| formula | symmetry | case | theory | remark | result |
|---|---|---|---|---|---|
| monoclinic FePt3Ga | No. 15 | (001) face, film 8.7 angstroms in thickness | HISS | - | calculated E_g 0.0 eV |
| monoclinic YCrO4F | No. 12 | neutral O vacancy (site 1 of 3), 28-atom supercell | HSE06 hybrid DFT | - | calculated maximum gap around the Fermi energy 2.545 eV; calculated HOMO-LUMO gap 2.545 eV; M_tot per cell 2 Bohr magnetons; maximum local spin moment 1.503 Bohr magnetons |
| tetragonal IrRh2Pt | No. 123 | (110) face, film 7.6 angstroms in thickness | r2SCAN meta-GGA | - | DOS near E_F (about ±0.2 eV) 1.449 states/eV per atom |
| hexagonal Ga2S3 | No. 169 | substitutional Sb on the S site (site 1 of 3), on 1 of 18 sublattice sites | r2SCAN meta-GGA | - | substitution energy E_sub 2.4 eV |
| trigonal SnO2 | No. 164 | 2D sheet, thickness of 2 layers | DFT-LDA | doubtful | m_h* (harmonic average over directions) 4.012 m₀ |
| Hf3PTe3 | P21/m | (010) surface, 5.7 Å film | r2SCAN meta-GGA | - | workfunction 4.4 eV |
| tetragonal TiIr8 | No. 139 | - | PET-OMat-S (machine-learned potential) | without LO-TO splitting | highest Γ-point phonon frequency 249 cm-1 |
| double perovskite Ca2ScSbO6 | - | - | r2SCAN+D3(BJ)-ATM | - | formation energy from the elements -3.0 eV per atom |